Computed values

| formula | symmetry | case | functional | remark | result |
|---|---|---|---|---|---|
| V6MnRu | Amm2 | - | r2SCAN with spin–orbit coupling | - | magnetic anisotropy constant 0.0070 MJ/m³; magnetic anisotropy energy 0.0045 meV per magnetic atom |
| Sr2Pd15Au2 | R-3m | 197Au Mössbauer spectrum | DFT (r2SCAN) | - | quadrupole splitting (Au) 0.91 mm/s; field gradient Vzz (Au) 8.54 ×10²¹ V/m²; field gradient's asymmetry (Au) 0.00 |
| NiRh2Cu | Pmm2 | - | r2SCAN with spin–orbit coupling | - | orbital moments (spins along b, Cu) 0.004 μB |
| Ag2ScAlSe4 | Pmn2_1 | - | r2SCAN+rVV10 | - | rms displacement along one axis at 298 K (Ag) 0.210 Å; rms displacement along one axis at 298 K (Sc) 0.143 Å; rms displacement along one axis at 298 K (Al) 0.134 Å; rms displacement along one axis at 298 K (Se) 0.150 Å |
| SrMnNiP2 | I-4m2 | - | r2SCAN with spin–orbit coupling | - | magnetic anisotropy constant 0.35 MJ/m³; magnetic anisotropy energy 0.20 meV per magnetic atom; magnetic anisotropy field 2.3 T; magnetic hardness parameter 1.71; bound on the energy product 30 kJ/m³ |
| HfSnO4 | Cmmm | Mn on Hf's site | r2SCAN with HSE06 band edges | further charges may be stable | emission width at 300 K (hole capture at charge -1) 0.63 eV |
| CoNiIr | Cmcm | - | r2SCAN with spin–orbit coupling | - | orbital moments (spins along a, Co) 0.082 μB; orbital moments (spins along a, Ir) 0.088 μB; orbital moments (spins along b, Ir) 0.106 μB |
| WO3 | P2_1/c | point defect V_W, in the growth that favours it most | r2SCAN with HSE06 band edges | - | formation energy with Fermi level at valence band top (charge -1) 9.59 eV; formation energy with Fermi level at valence band top (charge -2) 10.84 eV; formation energy with Fermi level at valence band top (charge -3) 13.79 eV; formation energy with Fermi level at valence band top (charge -4) 16.44 eV; formation energy with Fermi level at valence band top (charge -6) 20.57 eV |